DFT results

Task: estimate the HSE06 result for VPd7 (I4/mmm).
Answer: D(E) averaged from about 0.2 eV below to about 0.2 eV above E_F 0.420 states/eV per atom, isotropic shear modulus μ (Hill approximation) 71.52 GPa, VRH-averaged elastic modulus E 190.3 GPa, elastic stiffness c11 250.3 GPa, elastic stiffness c12 161.1 GPa and elastic stiffness c13 153.6 GPa

Q: What does LDA give for CNb2Si (Pmm2)?
A: The D(E) averaged from about 0.2 eV below to about 0.2 eV above E_F is 0.632 states/eV per atom and the mean carrier speed at the Fermi energy is 2.641 10⁵ m/s.

Task: estimate the r²SCAN result for Ga2GdIr2 (I4/mmm).
Answer: D(E) averaged from about 0.2 eV below to about 0.2 eV above E_F 0.451 states/eV per atom, electron spin polarization in an energy window around E_F -12.57 %, isotropic shear modulus μ (Hill approximation) 59.81 GPa, VRH-averaged elastic modulus E 157.8 GPa, elastic stiffness c11 217.2 GPa and elastic stiffness c12 107.4 GPa

Q: What does rMS-RPBEl give for AlLa2Y (P4mm)?
A: The D(E) averaged from about 0.2 eV below to about 0.2 eV above E_F is 1.081 states/eV per atom and the mean carrier speed at the Fermi energy is 2.869 10⁵ m/s.

Q: What does r²SCAN give for SrMgCu2 (R3m) (on the lattice of SrMgZn2)?
A: The D(E) averaged from about 0.2 eV below to about 0.2 eV above E_F is 0.481 states/eV per atom, the mean carrier speed at the Fermi energy is 6.486 10⁵ m/s, the direction-averaged ω_p is 5.188 eV, the free-carrier plasma energy in the ab plane is 5.821 eV, the ⟨ρλ⟩ (orientational average) is 14.32 10⁻¹⁶ Ω m² and the product of resistivity and electron mean free path in the ab plane is 12.07 10⁻¹⁶ Ω m².

Q: What does SCAN give for Sc2Co2MnRuGe4 (C222) (remark: not the ground state)?
A: The D(E) averaged from about 0.2 eV below to about 0.2 eV above E_F is 0.502 states/eV per atom, the electron spin polarization in an energy window around E_F is 11.78 % and the maximum atom-resolved spin moment is 3.331 μ_B.

Q: What does r²SCAN give for COZr2 (P4/mmm)?
A: The D(E) averaged from about 0.2 eV below to about 0.2 eV above E_F is 0.356 states/eV per atom and the mean carrier speed at the Fermi energy is 7.599 10⁵ m/s.

Q: What does r²SCAN give for B3Mo2 (Imm2)?
A: The D(E) averaged from about 0.2 eV below to about 0.2 eV above E_F is 0.318 states/eV per atom.

Q: What does r²SCAN give for YNiAuZn (R3m) (+2.25% biaxial strain in the (0001) plane)?
A: The D(E) averaged from about 0.2 eV below to about 0.2 eV above E_F is 0.559 states/eV per atom, the mean carrier speed at the Fermi energy is 5.516 10⁵ m/s, the energy difference ΔE with respect to the unstrained lattice is 8.897 meV/atom and the average in-plane stress (tensile positive) is 3.322 GPa.

Task: estimate the PBEsol result for AgBa2Cu (R3m).
Answer: D(E) averaged from about 0.2 eV below to about 0.2 eV above E_F 0.678 states/eV per atom, mean carrier speed at the Fermi energy 3.678 10⁵ m/s, isotropic shear modulus μ (Hill approximation) 8.22 GPa, VRH-averaged elastic modulus E 21.42 GPa, elastic stiffness c11 41.92 GPa and elastic stiffness c12 17.07 GPa

Q: What does HSE06 give for C2N2NbZr3 (P-6m2)?
A: The D(E) averaged from about 0.2 eV below to about 0.2 eV above E_F is 0.318 states/eV per atom.

Q: What does WC give for O3-LiMoO2 (pressurized to 4 GPa)?
A: The D(E) averaged from about 0.2 eV below to about 0.2 eV above E_F is 0.239 states/eV per atom and the mean carrier speed at the Fermi energy is 6.622 10⁵ m/s.